Calculations on a neutral Ge atom on In's site in clean InN(0001) with a 2×2 In-adatom reconstruction (surface cell area 1.30 nm²) with r2SCAN+rVV10 (remark: this method missed its lab check; the polar slab has an unscreened field) yield a ΔE_seg from layer 5 to an adatom position (negative values favour segregation) of 0.19 eV, a segregation energy from the fifth atomic plane to a site in the topmost plane that bears an adatom (negative means favourable) of -0.15 eV, a segregation energy to a threefold site of the outermost atomic layer from the fifth (negative values favor segregation) of 0.45 eV and a segregation energy, E(atomic layer 3) − E(atomic layer 5) of -0.30 eV.